DFT results

amorphous In-Zn oxide (In:Zn = 1:5), O atom (bonded to 4 Zn at 1.94 to 2.03 Å), defect-free, quenched sample 4
functional: r2SCAN with semicore states
remark: such values missed their lab check; a learned potential made the glass
¹⁷O C_Q: -2.06 MHz

amorphous In-Zn oxide (In:Zn = 2:1), O atom (bonded to 1 In and 3 Zn at 1.92 to 2.14 Å), defect-free, quenched sample 6
functional: r2SCAN with semicore states
remark: such values missed their lab check; a learned potential made the glass
¹⁷O C_Q: 4.07 MHz

amorphous In-Ga-Zn oxide (In:Ga:Zn = 3:2:1), O atom (bonded to 1 In and 2 Ga at 1.84 to 2.15 Å), defect-free, quenched sample 8
functional: LAK on r2SCAN geometries
remark: such values missed their lab check; a learned potential made the glass
¹⁷O C_Q: 5.08 MHz

a-InGaZnO (In:Ga:Zn = 3:1:2), O atom (bonded to 1 Ga and 2 Zn; 2.82 Å from the defect) at an O vacancy with one H 2.8 Å away (charge -1; as H on metal; the missing O was bonded to 2 In, 1 Ga and 1 Zn; the metals nearest to the vacant site are In at 1.5 Å, In at 2.1 Å, Zn at 2.2 Å, Ga at 2.2 Å and Ga at 3.4 Å)
functional: LAK on r2SCAN geometries
remark: such values missed their lab check; a learned potential made the glass; metals trap two of the electrons, and in HSE06 such forms are almost never as stable as charge +1
¹⁷O C_Q: 4.74 MHz

amorphous In-Zn mixed oxide with a molar In-to-Zn ratio of 1:2, O atom (bonded to 1 In and 3 Zn; 3.19 Å from the defect) at an O vacancy holding one H (charge -1; as H on metal; the missing O was bonded to 2 In and 2 Zn; nearest metals Zn at 1.9 Å, In at 2.1 Å, In at 2.3 Å, Zn at 2.7 Å and Zn at 3.2 Å)
functional: HSE06 on r2SCAN geometries
remark: such values missed their lab check; a learned potential made the glass; it may ionize in a larger cell; metals trap two of the electrons, and in HSE06 such forms are almost never as stable as charge +1
¹⁷O C_Q: 2.00 MHz

a-InGaZnO (In:Ga:Zn = 3:1:1), O atom (bonded to 3 In and 1 Zn at 2.06 to 2.26 Å), undefected host, quenched structure no. 6
functional: r2SCAN with semicore states
remark: such values missed their lab check; a learned potential made the glass
¹⁷O C_Q: 2.18 MHz

a-InGaZnO (In:Ga:Zn = 5:1:3), O atom (bonded to 3 In and 1 Zn; 2.70 Å from the defect) at an O vacancy holding two H (charge 0; as two H on metals; the missing O was bonded to 2 In, 1 Ga and 1 Zn; nearest metals Zn at 2.1 Å, Ga at 2.1 Å, In at 2.2 Å, In at 2.3 Å and In at 3.4 Å)
functional: r²SCAN
remark: such values missed their lab check; a learned potential made the glass
¹⁷O C_Q: -3.97 MHz
asymmetry parameter η of the electric field gradient tensor: 0.67

a-InGaZnO (In:Ga:Zn = 1:4:1), O atom (bonded to 2 Ga and 2 Zn; 3.37 Å from the defect) at interstitial H (charge +1; as a hydroxyl; nearest metals Ga at 2.4 Å, Ga at 2.4 Å, Ga at 2.7 Å, In at 3.1 Å and Ga at 3.1 Å)
functional: HSE06 on r2SCAN geometries
remark: such values missed their lab check; a learned potential made the glass
¹⁷O C_Q: 5.10 MHz

amorphous Ga-Zn mixed oxide with a molar Ga-to-Zn ratio of 1:1, O atom (bonded to 2 Ga and 2 Zn; to 1 Ga and 3 Zn without the defect; 3.52 Å from the defect) at interstitial H (charge -1; as a hydroxyl; nearest metals Zn at 2.4 Å, Zn at 2.5 Å, Ga at 2.6 Å, Ga at 2.7 Å and Zn at 2.7 Å)
functional: HSE06 on r2SCAN geometries
remark: such values missed their lab check; a learned potential made the glass; metals trap two of the electrons; includes a lasting rearrangement of the glass
¹⁷O C_Q: -3.94 MHz

amorphous In-Ga mixed oxide with a molar In-to-Ga ratio of 2:1, O atom (bonded to 3 In and 1 Ga; 2.74 Å from the defect) at an O vacancy (charge 0; the missing O was bonded to 3 In and 1 Ga; nearest metals In at 2.0 Å, In at 2.1 Å, In at 2.1 Å, Ga at 2.3 Å and Ga at 4.0 Å)
functional: LAK on r2SCAN geometries
remark: such values missed their lab check; a learned potential made the glass; it may ionize in a larger cell
¹⁷O C_Q: 2.55 MHz

amorphous InGaZnO₄, O atom (bonded to 2 Ga and 2 Zn; 2.43 Å from the defect) at an O vacancy holding one H (charge -1; as H on metal; the missing O was bonded to 2 Ga and 1 Zn; nearest metals Ga at 1.4 Å, Zn at 1.9 Å, Ga at 2.3 Å, Ga at 3.0 Å and Zn at 3.4 Å)
functional: LAK on r2SCAN geometries
remark: such values missed their lab check; a learned potential made the glass; it may ionize in a larger cell; metals trap two of the electrons, and in HSE06 such forms are almost never as stable as charge +1
¹⁷O C_Q: 2.07 MHz

amorphous In-Ga mixed oxide with a molar In-to-Ga ratio of 3:1, O atom (bonded to 2 In and 1 Ga; 2.89 Å from the defect) at interstitial H (charge +1; as a hydroxyl; nearest metals Ga at 2.4 Å, In at 2.6 Å, In at 2.7 Å, In at 2.9 Å and In at 3.1 Å)
functional: HSE06 on r2SCAN geometries
remark: such values missed their lab check; a learned potential made the glass
¹⁷O C_Q: 6.53 MHz

a-InGaZnO (In:Ga:Zn = 1:3:6), O atom (bonded to 1 In, 1 Ga and 2 Zn; 3.78 Å from the defect) at an O vacancy (charge +2; the missing O was bonded to 4 Zn; nearest metals Zn at 2.1 Å, Zn at 2.6 Å, Zn at 2.8 Å, Zn at 2.9 Å and Ga at 3.5 Å)
functional: LAK on r2SCAN geometries
remark: such values missed their lab check; a learned potential made the glass
¹⁷O C_Q: -2.74 MHz

amorphous In-Ga mixed oxide with a molar In-to-Ga ratio of 1:2, O atom (bonded to 2 In and 1 Ga at 1.84 to 2.17 Å), undefected host, quenched structure no. 7
functional: r2SCAN with semicore states
remark: such values missed their lab check; a learned potential made the glass
¹⁷O C_Q: 4.11 MHz

amorphous In-Ga oxide (In:Ga = 1:1), O atom (bonded to 1 In and 2 Ga; to 2 In and 2 Ga without the defect; 3.32 Å from the defect) at interstitial H (charge -1; as a hydroxyl; nearest metals In at 2.4 Å, Ga at 2.4 Å, Ga at 2.5 Å, Ga at 2.8 Å and Ga at 3.1 Å)
functional: LAK on r2SCAN geometries
remark: such values missed their lab check; a learned potential made the glass; it may ionize in a larger cell; metals trap two of the electrons, and in HSE06 such forms are almost never as stable as charge +1
¹⁷O C_Q: 3.90 MHz

amorphous In-Ga mixed oxide with a molar In-to-Ga ratio of 1:5, O atom (bonded to 1 In and 2 Ga; 3.83 Å from the defect) at an O vacancy holding two H (charge 0; as two H on metals; the missing O was bonded to 3 Ga; nearest metals Ga at 2.0 Å, Ga at 2.1 Å, Ga at 2.5 Å, Ga at 3.4 Å and In at 3.5 Å)
functional: HSE06 on r2SCAN geometries
remark: such values missed their lab check; a learned potential made the glass
¹⁷O C_Q: 5.07 MHz

amorphous In-Ga-Zn oxide (In:Ga:Zn = 2:3:1), O atom (bonded to 1 In and 3 Ga at 1.84 to 2.43 Å), defect-free, quenched sample 6
functional: LAK on r2SCAN geometries
remark: such values missed their lab check; a learned potential made the glass
¹⁷O C_Q: -3.09 MHz

amorphous Ga-Zn mixed oxide with a molar Ga-to-Zn ratio of 1:2, O atom (bonded to 2 Ga and 1 Zn; 3.82 Å from the defect) at interstitial H (charge +1; as a hydroxyl; nearest metals Ga at 2.4 Å, Zn at 2.5 Å, Zn at 2.5 Å, Zn at 2.7 Å and Zn at 2.7 Å)
functional: r²SCAN
remark: such values missed their lab check; a learned potential made the glass; includes a lasting rearrangement of the glass; the sign means little, as η is near 1
¹⁷O C_Q: 4.00 MHz
asymmetry parameter η of the electric field gradient tensor: 0.92

amorphous Ga-Zn oxide (Ga:Zn = 2:1), O atom (bonded to 2 Ga and 1 Zn; 3.92 Å from the defect) at interstitial H (charge -1; as a hydroxyl; nearest metals Ga at 2.4 Å, Ga at 2.4 Å, Ga at 2.7 Å, Zn at 2.8 Å and Ga at 3.1 Å)
functional: HSE06 on r2SCAN geometries
remark: such values missed their lab check; a learned potential made the glass; metals trap two of the electrons; includes a lasting rearrangement of the glass
¹⁷O C_Q: 5.42 MHz

amorphous In-Zn oxide (In:Zn = 5:1), O atom (bonded to 3 In; 3.27 Å from the defect) at interstitial H (charge +1; as a hydroxyl; nearest metals In at 2.4 Å, In at 2.6 Å, Zn at 2.8 Å, In at 2.8 Å and In at 2.8 Å)
functional: HSE06 on r2SCAN geometries
remark: such values missed their lab check; a learned potential made the glass
¹⁷O C_Q: 4.44 MHz

a-InGaZnO (In:Ga:Zn = 5:1:6), O atom (bonded to 1 In, 1 Ga and 1 Zn; 3.92 Å from the defect) at an O vacancy (charge 0; the missing O was bonded to 2 In and 2 Zn; nearest metals In at 1.7 Å, Zn at 1.7 Å, In at 2.4 Å, Zn at 2.7 Å and Zn at 3.1 Å)
functional: HSE06 on r2SCAN geometries
remark: such values missed their lab check; a learned potential made the glass
¹⁷O C_Q: 5.24 MHz

amorphous Ga-Zn mixed oxide with a molar Ga-to-Zn ratio of 5:1, O atom (bonded to 2 Ga; 2.50 Å from the defect) at an O vacancy holding one H (charge -1; as H on metal; the missing O was bonded to 3 Ga; nearest metals Ga at 1.8 Å, Ga at 1.8 Å, Ga at 1.9 Å, Zn at 3.6 Å and Ga at 3.6 Å)
functional: r²SCAN
remark: such values missed their lab check; a learned potential made the glass; metals trap two of the electrons
¹⁷O C_Q: -5.27 MHz
asymmetry parameter η of the electric field gradient tensor: 0.77

amorphous Ga₂O₃, O atom (bonded to 3 Ga; 2.23 Å from the defect) at interstitial H (charge -1; as H on metal; nearest metals Ga at 1.5 Å, Ga at 2.6 Å, Ga at 2.6 Å, Ga at 2.7 Å and Ga at 3.4 Å)
functional: HSE06 on r2SCAN geometries
remark: such values missed their lab check; a learned potential made the glass; usually not the lowest form at this charge
¹⁷O C_Q: 5.06 MHz

a-InGaZnO (In:Ga:Zn = 2:1:2), O atom (of a hydroxyl; neighbours Zn at 2.02 Å (which has 5 O), In at 2.33 Å (5 O), In at 2.33 Å (5 O); H at 0.991 Å; 0.99 Å from the defect) at interstitial H (charge -1; as a hydroxyl; nearest metals Zn at 2.5 Å, In at 2.7 Å, In at 2.8 Å, In at 3.0 Å and Zn at 3.1 Å)
functional: HSE06 on r2SCAN geometries
remark: such values missed their lab check; a learned potential made the glass; metals trap two of the electrons, and in HSE06 such forms are almost never as stable as charge +1; includes a lasting rearrangement of the glass
¹⁷O C_Q: -4.93 MHz
asymmetry parameter η of the electric field gradient tensor: 0.50